Computed values

r²SCAN run on GaAlAs2 (P-4m2) with S on 3.12% of the As sites (6.8×10²⁰ cm⁻³), ordered alloy, periodic array of neutral dopants, at the undoped r2SCAN lattice (remark: not checked against measurements) finished: Δ_SOC(E_F − E_C) for the undoped host with rigid bands at the same electron concentration n = -0.001 eV
r²SCAN run on GaSb (F-43m) with Si on 1.56% of the Ga sites (2.7×10²⁰ cm⁻³), periodic array of neutral dopants, at the undoped r2SCAN+rVV10 lattice (remark: not checked against measurements) finished: Δ_SOC(E_F − E_C) for the undoped host with rigid bands at the same electron concentration n = -0.004 eV
r²SCAN run on Zr_Zn-doped Zn2SnO4 (P4122) at 3.12% Zn-site occupancy, 7.7×10²⁰ cm⁻³, q = 0 dopants repeated periodically, site bonded to 6 O, r2SCAN lattice constants of the undoped host, site point group 2 (remark: not checked against measurements; another form is close in energy, and other methods may prefer it) finished: Δ_SOC(E_F − E_C) for the undoped host with rigid bands at the same electron concentration n = 0.000 eV